Tm₂SnS₅ (Imm2), (010) surface / r²SCAN (remark: 4f levels left out) / E_vac − E_VBM 6.90 eV
GaAl₃N₄ (Pmn2₁), (010) surface / r²SCAN / E_vac − E_VBM 5.89 eV
YTa₃O₉ (P2₁/m), (102̄) surface / r²SCAN / E_vac − E_VBM 7.15 eV
FeSeS (P2₁/c), (100) surface, spin polarisation off / r²SCAN+rVV10 / E_vac − E_VBM 4.98 eV
Rb2MoO4 (C2/m), (001) surface / r²SCAN / E_vac − E_VBM 6.63 eV
Ti₂GeO₆ (Pnnm), (310) surface / r²SCAN / E_vac − E_VBM 7.90 eV
half-Heusler LiMgP (F-43m), (110) surface / r²SCAN+rVV10 / E_vac − E_VBM 4.84 eV
CuC₂H₆SeCl (P2₁/c), (100) surface / r²SCAN+rVV10 / E_vac − E_VBM 4.25 eV
Zn3AsP (P42/nmc), (101) surface / r²SCAN / E_vac − E_VBM 4.65 eV
zircon-type ScPO₄, (100) surface / r²SCAN / E_vac − E_VBM 7.93 eV
Li2ZnBr4 (Pnma), (210) surface / r²SCAN+rVV10 / E_vac − E_VBM 7.33 eV
ZnGa2GeN4 (I-42m), (102) surface / r²SCAN / E_vac − E_VBM 5.56 eV
Ge₄SeS₇ (C2/c), (001) surface / r²SCAN+rVV10 / E_vac − E_VBM 6.18 eV
MgF2 (Pa-3), (111) surface / r²SCAN / E_vac − E_VBM 9.41 eV
MgIn₂SnN₄ (Pmn2₁), (110) surface / r²SCAN+rVV10 / E_vac − E_VBM 5.23 eV
Li₂LaAlSe₄ (I4̄2m), (100) surface / r²SCAN / E_vac − E_VBM 6.68 eV
Ba₄Bi₂S (Pbam), (100) surface / r²SCAN+rVV10 / E_vac − E_VBM 2.30 eV
LaDyTi₂O₅S₂ (Cmmm), (010) surface / r²SCAN (remark: 4f levels left out) / E_vac − E_VBM 6.61 eV
Bi₈TiF₆ (C2/m), (201̄) surface / r²SCAN / E_vac − E_VBM 4.70 eV
AlSnSbO₆ (P312), (112̄0) surface / r²SCAN / E_vac − E_VBM 8.11 eV
Sr₃CaY₂MgSn₅O₁₈ (P2₁/m), (101̄) surface / r²SCAN / E_vac − E_VBM 6.46 eV
TaNS (R3̄m), (0001) surface / r²SCAN / E_vac − E_VBM 6.69 eV
FeSn₂SbO₈ (Cmmm), (010) surface / r²SCAN+U / E_vac − E_VBM 7.59 eV
MgBe4Se5 (Cmc21), (110) surface / r²SCAN+rVV10 / E_vac − E_VBM 6.42 eV